Computed values

According to HSE06, a 2D sheet of LuOBr has a calculated width of the largest electronic gap close to EF of 5.111 eV and a calculated E_LUMO − E_HOMO of 5.111 eV.

According to PBEsol+U, neutral antisite vanadium on the In sublattice in Mg2InVO6 [No. 146] (40-site supercell) has a calculated width of the largest electronic gap close to EF of 1.232 eV and a calculated E_LUMO − E_HOMO of 0.000 eV.

According to HSE06, Se substituting for F in LaSF [P-6m2] (1 in 18) has a calculated width of the largest electronic gap close to EF of 1.384 eV, a cell spin magnetic moment of 1 μB and a largest on-site spin moment of 0.367 μB. As measured, undoped LaSF (tetragonal, PbFCl type, P4/nmm) has an optical gap of 3.0 eV (diffuse reflectance).

At the BEEF-vdW level, Br at the Cl position (BrCl) (site 1 of 2) in Fr2TaSCl5 [No. 107] (site fraction 1/20) shows a calculated width of the largest electronic gap close to EF of 2.354 eV and a calculated E_LUMO − E_HOMO of 2.354 eV.

According to HSE06, Ge substituting for Ga in chalcopyrite CuGaS2 [I-42d] (1 in 8) (remark: doubtful) has a calculated width of the largest electronic gap close to EF of 0.730 eV, a cell spin magnetic moment of 0.500 μB and a largest on-site spin moment of 0.089 μB. When undoped CuGaS2 (chalcopyrite, I-42d) is measured, the band gap is 2.5 eV.

At the HSE06 level, Y4Se5Te [No. 12] shows a calculated width of the largest electronic gap close to EF of 0.943 eV and a calculated E_LUMO − E_HOMO of 0.943 eV.

According to GW (G0W0 from r²SCAN), Ag substituting for Na in NaBaGaF6 [P312] (1 in 6) has a calculated width of the largest electronic gap close to EF of 7.311 eV and a calculated E_LUMO − E_HOMO of 7.311 eV.

At the DD-RSH-CAM level, a neutral native O interstitial (O_i) in BaTlO6I [No. 149] (27-site supercell) shows a calculated width of the largest electronic gap close to EF of 4.219 eV and a calculated E_LUMO − E_HOMO of 4.219 eV.